First-principles data

ordered W0.25Mo0.75Se0.5Te1.5, neutral W-on-Te antisite defect (site 5 of 6) in a sheet, 24-atom cell by r²SCAN (remark: doubtful) => E_vac − EF 5.06 eV
tetrataenite (NiFe), (110) surface, 8.7 Å film by WC => magnetic moment 1.68 μB/atom